crystal, system, functional, ¹¹B isotropic HFCC [MHz], A_dip(¹¹B) (A∥ = A_iso + 2A_dip) [MHz], spin density integrated over the atom's Voronoi cell [electrons]
c-BN, "Cr_B center, charge 0, spin 3/2, about C2v symmetry, nucleus: B with 4 N at 1.53 to 1.58 Å, 2.66 Å from the atom with the most spin, mean of 4 alike", PBEsol on HSE06 geometries, 6.54, 1.23, 0.022